Calculations on gaseous Sc(NHMe)3 (name: tris(methylamido)scandium) with ωB97X-D3(BJ) yield a Sc–N distance (center to ligand) of 1.999 Å, a minimum N-Sc-N angle of 119 degrees and a maximum N-Sc-N angle of 123 degrees.